- MoO₂Br₂* → MoOBr₂* + O* on Mo(110) precovered with 10.7 Si/nm², A = 1.12 nm²: harmonic transition-state theory on rev-vdW-DF2 (remark: this method missed its lab check on clean surfaces' barriers; the barrier may be far too high, as the path may not begin at the reactant's lowest pose; only an estimate, as no saddle converged; may be too fast, as any rise to the separated fragments isn't counted) log10 of the probability of reaction per surface impingement from the gas at 300 °C 0.0